Compound	Symmetry	Theory	Cell volume per atom [A^3/atom]
Sc8Si4CN	Cmmm, #65	r2SCAN	18.5
Y2Mg	P4/mmm, #123	r2SCAN	29.8